With r2SCAN+rVV10, we obtain for tetragonal (P42/nmc) ZrO2 (clamped to the polar phase's (101) plane at +3% biaxial strain, in its own lowest orientation) (remark: not checked against measurements; the tetragonal cell is distorted, and is tetragonal only on average) a shortest pseudocubic lattice parameter of 5.078 Å, a second-longest pseudocubic lattice parameter of 5.213 Å and a longest edge of the pseudocubic cell of 5.228 Å.
With harmonic transition-state theory on optB88-vdW//rev-vdW-DF2, we obtain for the reaction HCl* + O* → OH* + Cl* on Ni-terminated δ-Ni2Si(100) (axes b < a < c) (remark: the same calculation in rev-vdW-DF2 missed its lab check on barriers) a lg(k_f/s⁻¹) at 200 °C, site-normalised, unit coverages of 10.4, a lg(k_f/s⁻¹) at 300 °C, site-normalised, unit coverages of 10.8, a lg(k_f/s⁻¹) at 400 °C, site-normalised, unit coverages of 11.0 and a base-10 logarithm of the per-site reverse rate constant in s⁻¹ at 300 °C and unit coverages of 2.6.
With ωB97X-D3(BJ), we obtain for the reactant complex of the gas-phase ligand exchange Ni(CH2CHCH2)Cp + Zn(C2H5)2 → Ni(C2H5)Cp + Zn(CH2CHCH2)(C2H5) (singlet) a scissile Ni–C bond distance of 1.96 Å, a Mayer bond order of the Ni–C bond broken in the reaction of 2.02, a scissile Zn–C bond distance of 1.97 Å, a Mayer bond order of the Zn–C bond broken in the reaction of 0.98, a Ni–C separation for the bond created by the reaction of 3.73 Å and a Ni–C Mayer BO (bond made in the reaction) of 0.00.
With HSE06, we obtain for a pair made of a vacant Si site and interstitial Li in alpha-quartz SiO2 (P3221, trigonal) (charge -2, spin 1/2, about C1 symmetry, nucleus: Si with 4 O at 1.59 to 1.65 Å, 3.59 Å from the atom with the most spin) (remark: HSE06, which gave the structure, may spread the hole too far; the isotropic part lacks core polarization) an A_iso(²⁹Si) of 0.37 MHz and a b(²⁹Si) (A∥ = a + 2b) of -3.48 MHz.
Calculations on bare buckled-dimer Ge(100), p(2×2) cell, following fluorine adsorption to 1.6 × 10¹⁴ cm⁻² (lateral cell area of 1.28 nm²) with r2SCAN+rVV10 (remark: this method missed its lab check on level shifts) yield a change in vacuum level on surface modification, aligned to the potential in the slab interior of 0.57 eV.
With optB88-vdW//rev-vdW-DF2, we obtain for an adlayer of PF3 on Ru/Si-terminated CsCl-type RuSi(110) (0.97 nm² cell) (remark: not checked against measurements) a mean adsorption energy per adsorbate at 1.0 per nm² (negative values mean binding) of -1.53 eV, a mean adsorption energy per adsorbate at 2.1 per nm² (negative values mean binding) of -1.54 eV, a mean adsorption energy per adsorbate at 3.1 per nm² (negative values mean binding) of -1.53 eV, a mean adsorption energy per adsorbate at 4.1 per nm² (negative values mean binding) of -1.51 eV, a mean adsorption energy per adsorbate at 5.1 per nm² (negative values mean binding) of -1.25 eV and a mean adsorption energy per adsorbate at 6.2 per nm² (negative values mean binding) of -0.92 eV.
Calculations on Co(CO)⁻ formation through loss of neutral CO in DEA to gaseous Co(CO)2 with r2SCAN-D4//ωB97X-D3(BJ) (remark: not checked against measurements; the double hybrid and the other functionals disagree) yield a thermochemical threshold at 0 K of 1.05 eV.
Calculations on the reaction Si-F + NH3 → Si-NH2 + HF of one molecule with one Si-F bond in F-doped silicon oxide (SiOF) with 7 at.% F (amorphous Si36F8O68 model) (at one 1.58 Å bond picked as typical, with the attacked Si bonded to F at 1.58, O at 1.61, O at 1.61 and O at 1.61 Å, and the leaving F to 1 Si, with the molecule beside it, before it reacts) with r2SCAN+rVV10 (remark: the glass is a bond-switching model) yield a Si–F distance (attacked atom to leaving atom) of 1.62 Å, an internuclear distance r between the attacked silicon and the nitrogen of the attacking molecule of 2.06 Å, a N(molecule)–H(transferred) distance of 1.02 Å and a r(leaving F···transferred H) of 2.55 Å.
Calculations on the etch step (*Si)2SiBr2 + Br2(g) → (*Si)SiBr3 + *SiBr (Br2 breaking the Si-Si back bond; once the site has reacted with 1 Br2) on Br-terminated Si(100)-(2×1), one Br per dimer atom (lateral cell area of 1.18 nm²) with rev-vdW-DF2//r2SCAN+rVV10 (remark: not checked against measurements; includes the strain of a crowded layer; one ligand starts as a bridge to another atom; other bonds change too) yield a reaction energy referenced to the separated reactants of -0.36 eV.
With r2SCAN + defect scattering theory, we obtain for off-center O on Si's site in PdSi (Pnma) (remark: not checked against measurements) a Tr(Δρ_0)/(3c) (c → 0) of 36.6 μΩ cm per at.%, a Δρ_0,a/c in the dilute limit of 21.9 μΩ cm per at.%, a specific residual resistivity along the b axis (dilute limit) of 38.5 μΩ cm per at.% and a specific residual resistivity along the c axis (dilute limit) of 49.4 μΩ cm per at.%.
With one-shot HSE06 on r2SCAN+rVV10 orbitals and geometries, we obtain for a free-standing rock-salt (Fm-3m) MgO(110) slab with 10 cation layers (cell: 2×2, cell area: 50 Å², H2O uptake: 5 per face per cell) (remark: not checked against measurements) an energy relative to the bulk rock salt (Fm-3m) phase and free H2O at 0 K of -74.5 meV per cation.
Calculations on AlH2(hfac) adsorbed on the Cu(111) surface (hfac: hexafluoroacetylacetonate) with rev-vdW-DF2 (remark: a bond is so stretched that an adsorbate may be little more than its pieces) yield a ΔE_ZPE upon adsorption of -0.05 eV, a net QTAIM charge on the adsorbate of 0.07 e, a Δφ on adsorption at 1.41 nm² per adsorbate of -0.16 eV and a harmonic ν_max of the adsorbate of 3156 cm⁻¹.
Calculations on an O atom (bonded to 1 In and 3 Zn; 2.90 Å from the defect) at interstitial H (charge -1; as H on metal; nearest metals In at 2.0 Å, In at 2.0 Å, Zn at 2.4 Å, Zn at 2.9 Å and In at 3.1 Å) in low-density amorphous structure of InGaZnO4 at 5.53 grams per cubic centimetre with HSE06 on r2SCAN geometries (remark: such values missed their lab check; a learned potential made the glass; usually not the lowest form at this charge) yield a ¹⁷O QCC (C_Q) of 2.78 MHz.
Calculations on dissociative electron attachment to gas-phase TaH3 yielding H⁻ and TaH2 with CCSD(T)//ωB97X-D3(BJ) (remark: not checked against measurements; a ground state's spin is unsure) yield a thermochemical threshold at 0 K of 2.48 eV.
Calculations on an isolated pair of neutral H and As atoms (lowest electronic state found) with scalar-relativistic r2SCAN yield a HOMO energy at 1.2 Å of -6.25 eV and a HOMO energy at 1.3 Å of -6.23 eV.
Calculations on the reaction CHOH* → COH* + H* on Al-terminated θ-CuAl2(001) with rev-vdW-DF2 (remark: not checked against measurements) yield a ΔE_rxn (species adsorbed separately) of 1.04 eV.